With harmonic transition-state theory on rev-vdW-DF2, we obtain for the reaction (CH3)2NNH2* → CH3N(CH2)NH2* + H* on Mo(110) precovered with 2.7 CH2CHCH2 per nm² (1.12 nm² cell) (remark: this method missed its lab check on clean surfaces' barriers; may be too fast, as any rise to the separated fragments isn't counted) a log10 of the forward rate constant in s⁻¹ (200 °C) of 8.9, a log10 of the forward rate constant in s⁻¹ (300 °C) of 9.4 and a log10 of the forward rate constant in s⁻¹ (400 °C) of 9.7.
Calculations on the aqueous equilibrium [Sc(C2H7O7P2)(H2O)6]²⁺ ⇌ [Sc(C2H6O7P2)(H2O)5]⁺ + H2O + H⁺ (ligand, in any protonation state: 1-hydroxyethane-1,1-diphosphonate) with ωB97M-V/SMD//B3LYP-D4 with 12 explicit outer waters (remark: this method missed its lab check; the method's mean absolute error on like measurements is 1.6 log units) yield a pKa at 25 °C of -0.5 and a standard Gibbs energy of reaction at 25 °C of -2.9 kJ/mol.